Computed values

VCoGa2 in P4/mmm by r²SCAN → E_form -0.19 eV atom⁻¹
monoclinic V4Mo5 in C2/m by r²SCAN → V 3d orbital occupancy per atom 3.9, vanadium 3d band centre (filled states only, Fermi level at zero) -1.66 eV, Mo 4d orbital occupancy per atom 5.3, molybdenum 4d band centre (filled states only, Fermi level at zero) -2.36 eV